AgS2Sc5Se6 in R3m | DFT (r2SCAN) | directional harmonic mean hole mass ⟨1/mh*⟩⁻¹ 1.143 mₑ | ΔE_mix vs. F-43m Sc5AgS8 and F-43m Sc5AgSe8 3.136 meV per atom
GeC2N4 in Pn-3m | DD-RSH-CAM | calculated electronic band gap 7.89 eV
Ga4Ir3Pt in P4/mmm | DFT (PBEsol) | E_f -0.43 eV atom⁻¹
AgGa2Sc8 in C2/m, (110)-oriented surface, thickness t = 13.3 Å | DFT (PBEsol) | γ_surf 1.48 J m-2
CdMg3O6Zn2 in P-4m2, Cu substitutional on Mg (site 2 of 2), sublattice concentration 1/12 | DFT (r2SCAN) | calculated largest Eg near the Fermi energy 0.670 eV | calculated highest occupied to lowest unoccupied eigenvalue gap 0.670 eV
AlPtSc in Pnma | DFT (r2SCAN) | V/N 17.5 Å^3/atom
AuIn2Sn2Sb in R-3m, (11-20) surface, 10.8 Å film | WC | calculated electronic band gap 0.00 eV
AuGaZr in Pnma | SevenNet-0 (machine-learned potential) (remark: doubtful: it relaxed to a cell whose proportions differ from the given one's by over 8%) | lowest q = 0 optical phonon frequency ν_opt (minus sign if imaginary) 39.09 1/cm